| Compound | Symmetry | System | Theory | Remark | Ionization energy [eV] | experimental value |
|---|---|---|---|---|---|---|
| TiO2(B) | C2/m | (100) surface plane, 17.6 Å thick layer | GGA-PBE | - | 7.45 | TiO2 (phase not stated): ionisation energy 7.3 eV |
| InGaSe2 | P63mc | two-dimensional (2D) nanosheet, 3-layer slab | DFT-LDA | doubtful | 5.89 | - |
| Ti2N2O (110) surface | Cmc21 | 5.1 Å thick layer | GGA-PBE | - | 4.81 | - |
| wurtzite AlP | P63mc | (10-10) surface, 6.7 Å film | GGA-PBE | - | 5.76 | - |
| GeSiC2 | R3m | (11-20) surface, 9.5 Å film, hydrogen-capped | HSE06@PBE | - | 5.35 | - |
| ferroelectric LiTaO3 (11-20) surface | - | 7.8 Å thick layer | GGA-PBE | - | 7.00 | - |
| tetragonal HfO2 (100) surface | - | 7.1 Å thick layer | GGA-PBE | - | 5.82 | - |
| In2GaAl2As5 (010) surface | Cm | 4.2 Å thick layer | GGA-PBE | - | 5.34 | - |
| rock-salt CaSe | Fm-3m | (110) surface, 12.5 Å film | rVV10 | - | 4.57 | - |
| Ga2AlAs3 | Imm2 | (010) surface, 6.0 Å film | r²SCAN | - | 5.49 | - |
| Al3P2As | Imm2 | (100) surface, 5.8 Å film | PBE+D3 | - | 5.49 | - |
| zinc-blende CdSe | F-43m | (110) surface, 17.2 Å film | DFT-LDA | - | 5.85 | CdSe (wurtzite, P63mc): ionisation energy 6.62 eV ((110) face, photothreshold) |
| MgZn3S2Se2 (11-20) surface | P3m1 | 8.0 Å thick layer | r²SCAN | - | 6.26 | - |
| B2 KCl (110) surface | - | 10.9 Å thick layer | GGA-PBEsol | - | 5.58 | KCl (Fm-3m): ionisation energy 8.72 eV (photoelectric threshold) |
| Be2CdZnTe3Se (010) surface | Cm | 8.2 Å thick layer | HSE06@PBE | - | 5.96 | - |
| GeO2 | - | thin (001)-oriented layer, ca. 7 Å thick | SCAN | - | 7.51 | - |
| Ge2Si (100) surface | Imma | 5.9 Å thick hydrogen-passivated film | DFT-LDA | - | 4.44 | - |
| Cd2SeTe (11-20) surface | R3m | 9.1 Å thick layer | HSE06@PBE | - | 5.97 | - |
| B3Sb2As | Imm2 | (100) surface, 7.2 Å film | r²SCAN | - | 5.12 | - |
| H2CdO2 | - | two-dimensional (2D) nanosheet | GGA-PBEsol | - | 4.31 | - |
| LaZnSbO | - | (100) film, about 8 Å thick (on the ordered crystal's own axes), with P for the outermost Sb | GGA-PBEsol | - | 2.81 | - |
| wurtzite GaAs | P63mc | (10-10) surface, 10.5 Å film | DFT-LDA | - | 5.05 | GaAs (F-43m): ionisation energy 5.47 eV (vacuum-cleaved surface) |
| HfTiO4 (110) surface | I41md | 9.4 Å thick layer | optB88-vdW | - | 7.89 | - |
| GaAlP2 (100) surface | P-4m2 | 13.6 Å thick layer | GGA-PBEsol | - | 5.51 | - |
| ZrO2 | - | thin (100)-oriented layer, ~9 Å thick, outermost Zr replaced by Ti | GGA-PBEsol | - | 5.97 | - |
| LiAgSe | P21 | (100) surface, 12.3 Å film | vdW-DF-cx | - | 5.01 | - |
| Sc4AlInN6 (010) surface | C2/m | 14.0 Å thick layer | DFT-LDA | - | 3.79 | - |
| In2SbI | P63mc | sheet, 2 layers | r²SCAN+D3(BJ) | doubtful | 4.23 | - |
| ScAlN2 (11-20) surface | R-3m | 9.1 Å thick layer | BLYP | - | 3.34 | - |
| GaAlAsSb | P3m1 | (11-20) surface, 4.2 Å film | HSE | - | 5.84 | - |
| TiSiC2 (11-20) surface | P63mc | 4.8 Å thick layer | GGA-PBEsol | - | 4.48 | - |
| NaBiSe2 (11-20) surface | R3m | 7.4 Å thick layer | GGA-PBEsol | - | 5.15 | - |